Calculated properties

| Crystal | Space group | Method | Result |
|---|---|---|---|
| Y2Ir3PtGe4 | P-4m2 | DFT-r2SCAN | states at Fermi level with spin-orbit coupling 0.36 per eV per atom |
| La6SnGe2 | Immm | DFT-r2SCAN | states at Fermi level with spin-orbit coupling 0.74 per eV per atom |
| LaPt2Ga3 | Cmcm, No. 63 | DFT-r2SCAN | states at Fermi level with spin-orbit coupling 0.35 per eV per atom |
| Y2NiIrZn | Imm2, No. 44 | DFT-r2SCAN | states at Fermi level with spin-orbit coupling 0.52 per eV per atom; cohesive energy with spin-orbit coupling 4.76 eV/atom |
| La6SbTe5 | C2/m, No. 12 | r2SCAN+rVV10 | states at Fermi level with spin-orbit coupling 0.61 per eV per atom |
| Ta10Ge7 | P-31m, No. 162 | DFT-r2SCAN | states at Fermi level with spin-orbit coupling 0.43 per eV per atom |
| YPtAg | Cmcm | DFT-r2SCAN | states at Fermi level with spin-orbit coupling 0.37 per eV per atom |
| Ba8IrPd3 | C222, No. 21 | DFT-r2SCAN | states at Fermi level with spin-orbit coupling 0.57 per eV per atom |
| TiW6Cr | P4/mmm, No. 123 | DFT-r2SCAN | states at Fermi level with spin-orbit coupling 0.36 per eV per atom; cohesive energy with spin-orbit coupling 6.69 eV/atom |
| MnV2Te4 | Fd-3m, No. 227 | r2SCAN+rVV10 | states at Fermi level with spin-orbit coupling 0.87 per eV per atom |
| HfCoRuIn | F-43m, No. 216 | DFT-r2SCAN | states at Fermi level with spin-orbit coupling 0.11 per eV per atom |
| Ca4AuIn3 | P4/mmm, No. 123 | DFT-r2SCAN | states at Fermi level with spin-orbit coupling 0.48 per eV per atom |
| HfCo4Ru | F-43m, No. 216 | DFT-r2SCAN | states at Fermi level with spin-orbit coupling 1.00 per eV per atom; cohesive energy with spin-orbit coupling 5.30 eV/atom |
| Ti9ZnBi2 | P4/mmm, No. 123 | DFT-r2SCAN | states at Fermi level with spin-orbit coupling 0.84 per eV per atom |
| La4PdAgAu2 | R-3m, No. 166 | DFT-r2SCAN | states at Fermi level with spin-orbit coupling 0.84 per eV per atom |
| Y2FePt3Si4 | P-4m2, No. 115 | DFT-r2SCAN | states at Fermi level with spin-orbit coupling 0.42 per eV per atom; cohesive energy with spin-orbit coupling 5.70 eV/atom |
| Ca2Pt2Cu | C2/c, No. 15 | DFT-r2SCAN | states at Fermi level with spin-orbit coupling 0.35 per eV per atom; cohesive energy with spin-orbit coupling 4.44 eV/atom |
| Au2InBi | Pmmn, No. 59 | DFT-r2SCAN | states at Fermi level with spin-orbit coupling 0.35 per eV per atom |
| BaAu2InGe | P4/nmm, No. 129 | DFT-r2SCAN | states at Fermi level with spin-orbit coupling 0.43 per eV per atom |
| La6PTe3S2 | C2/m, No. 12 | r2SCAN+rVV10 | states at Fermi level with spin-orbit coupling 0.38 per eV per atom |
| HgGeSb2 | I-42d, No. 122 | r2SCAN+rVV10 | states at Fermi level with spin-orbit coupling 0.03 per eV per atom |
| Ca3Sb2F | Pnma, No. 62 | r2SCAN+rVV10 | states at Fermi level with spin-orbit coupling 0.16 per eV per atom |
| V3Co3Pt2 | Pmmm, No. 47 | DFT-r2SCAN | states at Fermi level with spin-orbit coupling 0.77 per eV per atom; cohesive energy with spin-orbit coupling 5.05 eV/atom |
| KAgPo | P4/nmm, No. 129 | r2SCAN+rVV10 | states at Fermi level with spin-orbit coupling 0.004 per eV per atom |
| Y4Sb3P | Cmmm, No. 65 | r2SCAN+rVV10 | states at Fermi level with spin-orbit coupling 0.12 per eV per atom |
| Ca5Bi3O | I4/mcm | r2SCAN+rVV10 | states at Fermi level with spin-orbit coupling 0.29 per eV per atom |
| KTlPo2 | I4/mcm, No. 140 | r2SCAN+rVV10 | states at Fermi level with spin-orbit coupling 0.12 per eV per atom |
| Y5ZrIr6 | Cmmm, No. 65 | DFT-r2SCAN | states at Fermi level with spin-orbit coupling 0.38 per eV per atom; cohesive energy with spin-orbit coupling 6.21 eV/atom |
| RhV2Te6 | C2/m | r2SCAN+rVV10 | states at Fermi level with spin-orbit coupling 0.25 per eV per atom |
| Mn2Pt9Ga | P4/mmm, No. 123 | DFT-r2SCAN | states at Fermi level with spin-orbit coupling 0.71 per eV per atom |
| MgGaTe3 | P2_1/m, No. 11 | r2SCAN+rVV10 | states at Fermi level with spin-orbit coupling 0.17 per eV per atom |
| CuAsTe3 | Cmc2_1, No. 36 | r2SCAN+rVV10 | states at Fermi level with spin-orbit coupling 0.008 per eV per atom |